[rev-vdW-DF2] decomposition of adsorbed Ru(CH3)(CO) to adsorbed Ru(CO) and adsorbed CH3 on the Ru(0001) surface: dTS(Ru-C), breaking bond = 3.35 angstrom, rigid-slab imaginary frequency at the first-order saddle point, given as a positive number = 153 1/cm, q_Bader(ads) at the TS = -0.49 e, zero-point energy contribution to the forward activation barrier = -0.02 eV